Calculated properties

crystal; symmetry; system; functional; remark; result
BaO (barium oxide); -; (10-10) film, about 8 Å thick, with Pb for the outermost Ba; SCAN+rVV10; -; calculated electronic band gap 1.63 eV
TaMoO4; No. 65; (1 0 0) facet, 10.4 Å film; HISS; -; calculated electronic band gap 0.00 eV
IrIn2BiO8; No. 65; (0 1 0) facet, 3.5 Å film; DFT (PBEsol); not the ground state; surface formation energy 0.67 J/m^2
Ti3Ir2CoInGaAl; No. 6; -; DFT-LDA; -; "N(E) within ~0.4 eV of E_F 0.630 states/eV per atom; spin polarization P close to the Fermi level 0.95 %; largest atomic spin magnetic moment 0.199 μ_B"